Simulation summary

Task: estimate the HSE06 result for NiPdPt4 (P4/mmm).
Answer: calculated energy gap 0.00 eV

Task: estimate the HSE06 result for Na3Bi2VSe6 (C2/m).
Answer: calculated energy gap 1.39 eV